MoSiC2 (P-4m2, #115) | DFT-PBE | density of states within about 0.2 eV of the Fermi level 0.702 states/eV per atom | mean Fermi velocity 3.706 10⁵ m/s
fcc Cd | DFT-PBEsol | density of states within about 0.2 eV of the Fermi level 0.375 states/eV per atom | elastic constant C11 89.48 GPa | elastic constant C12 47.90 GPa | elastic constant C44 -2.19 GPa